First-principles data

[MS-PBEl] ZrSnS2Te2 [P3m1]: density of states within about 0.4 eV of the Fermi level = 0.336 states/eV per atom
[r2SCAN+SOC] tetragonal GaRu₅Ti₄ [P4/mmm], lead-for-gallium substitution (PbGa), 1 in 4: density of states within about 0.4 eV of the Fermi level = 0.240 states/eV per atom
[PBEsol] orthorhombic SnAu₂Ca₅ [Fmmm]: density of states within about 0.4 eV of the Fermi level = 0.676 states/eV per atom
[vdW-DF3-opt2] monoclinic Nb₃MgO₈ [Cm], chlorine-for-oxygen substitution (ClO) (site 2 of 8), 12.5% Cl: density of states within about 0.4 eV of the Fermi level = 0.367 states/eV per atom
[OFR2] orthorhombic WV₂ZrN₂ [Pmma]: density of states within about 0.4 eV of the Fermi level = 0.506 states/eV per atom
[HSE06] hexagonal Ta₃HfC₂ [P6₃/mmc], neutral vacancy on the carbon sublattice (VC), 48-atom cell: density of states within about 0.4 eV of the Fermi level = 0.463 states/eV per atom
[PBEsol] orthorhombic CuPd₂Ca₂ [Immm], neutral antisite palladium on the copper sublattice (PdCu), 30-atom cell: density of states within about 0.4 eV of the Fermi level = 0.376 states/eV per atom
[optPBE-vdW] tetragonal GaCa₅Ge₂ [I4/mcm], silicon-for-germanium substitution (SiGe), 1 in 8: density of states within about 0.4 eV of the Fermi level = 0.655 states/eV per atom
[HISS] Sr2Au3Sn4Ge [C222], Ag substituting for Au (5-fold site), 1 in 9: density of states within about 0.4 eV of the Fermi level = 0.271 states/eV per atom
[BEEF-vdW] Hf2RePt [Cmmm]: density of states within about 0.4 eV of the Fermi level = 0.523 states/eV per atom
[PBEsol] MgLaRh4 [F-43m], neutral La vacancy, 24-atom cell: density of states within about 0.4 eV of the Fermi level = 1.127 states/eV per atom
[r2SCAN+SOC] BaAuSbSe3 [P21/m], Mg substituting for Sb, 1 in 4: density of states within about 0.4 eV of the Fermi level = 0.057 states/eV per atom
[HISS] hexagonal Sn₃CuAu₄ [P-6m2], neutral antisite copper on the tin sublattice (CuSn) (site 2 of 2), 32-atom cell: density of states within about 0.4 eV of the Fermi level = 0.333 states/eV per atom
[r²SCAN] K2AuBr4 [P4/mmm], neutral Au-on-Br antisite, 28-atom cell: density of states within about 0.4 eV of the Fermi level = 0.172 states/eV per atom
[LDA] rhombohedral Bi₃In₃Se₇S [R3m]: density of states within about 0.4 eV of the Fermi level = 0.239 states/eV per atom
[PBEsol] rhombohedral SnScO₂ [R-3m], neutral tin self-interstitial (Snᵢ), 28-atom cell: density of states within about 0.4 eV of the Fermi level = 0.129 states/eV per atom
[WC] RhNi2Zn3 [P4/mmm], Au substituting for Ni, 1 in 8: density of states within about 0.4 eV of the Fermi level = 0.394 states/eV per atom
[r2SCAN+rVV10] triclinic Re₂W₂SSe₇ [P1], neutral antisite tungsten on the selenium sublattice (WSe) (site 3 of 7), 24-atom cell (remark: doubtful: the cells may differ in a second way, such as a distortion that only some of them made, so their differences needn't come from the stated change): density of states within about 0.4 eV of the Fermi level = 0.370 states/eV per atom
[PBEsol] Ni3Ti-type Pt₃Ti: density of states within about 0.4 eV of the Fermi level = 0.555 states/eV per atom
[PBEsol] Hf5Te4 [I4/m], Mo substituting for Hf (12-fold site), 1 in 15: density of states within about 0.4 eV of the Fermi level = 0.494 states/eV per atom
[HSE12s] cubic manganese aluminum [Pm-3m], iron-for-manganese substitution (FeMn), 1 in 16: density of states within about 0.4 eV of the Fermi level = 0.309 states/eV per atom, spin polarisation near the Fermi level = -33.40 %, net spin moment of the cell = 59.83 μB, largest spin moment on one atom = 4.213 μB
[N12] orthorhombic NiPt₂V [F222]: density of states within about 0.4 eV of the Fermi level = 1.068 states/eV per atom
[LDA] monoclinic Sc₄GeAsTe₂ [P2/m], neutral vacancy on the scandium sublattice (VSc) (next to 2 As, 1 Ge and 3 Te), 32-atom cell: density of states within about 0.4 eV of the Fermi level = 0.256 states/eV per atom
[r²SCAN] tetragonal AuY₈Ge₅ [I-4], neutral vacancy on the yttrium sublattice (VY) (next to 1 Au and 2 Ge), 28-atom cell: density of states within about 0.4 eV of the Fermi level = 0.459 states/eV per atom
[BEEF-vdW] trigonal Sn₃NbS₈ [P3m1], bromine-for-sulfur substitution (BrS) (site 3 of 8), 1 in 24: density of states within about 0.4 eV of the Fermi level = 0.323 states/eV per atom
[r2SCAN+SOC] trigonal Y₃AsTe₂ [P-3m1]: density of states within about 0.4 eV of the Fermi level = 0.476 states/eV per atom
[HSE06] monoclinic MoTa₇Si₄ [C2], middle pair: density of states within about 0.4 eV of the Fermi level = 0.451 states/eV per atom
[r2SCAN+SOC] monoclinic MoW₄Ge₅Si₅ [Cm], neutral vacancy on the germanium sublattice (VGe) (next to 2 Ge, 3 Si and 5 W), 30-atom cell: density of states within about 0.4 eV of the Fermi level = 0.321 states/eV per atom
[BEEF-vdW] tetragonal Pd₃Se₄ [I4₁/amd]: density of states within about 0.4 eV of the Fermi level = 0.564 states/eV per atom
[HSE06] A15 wolfram, substitutional lanthanum atom (LaW) (12-fold site), 12.5% La: density of states within about 0.4 eV of the Fermi level = 0.698 states/eV per atom
[mBEEF] cubic Cr₄TaSc [F-43m], neutral vacancy on the chromium sublattice (VCr), 24-atom cell: density of states within about 0.4 eV of the Fermi level = 0.926 states/eV per atom
[PBEsol] VCo3 [Pm-3m], Pb substituting for Co, 1 in 24: density of states within about 0.4 eV of the Fermi level = 0.973 states/eV per atom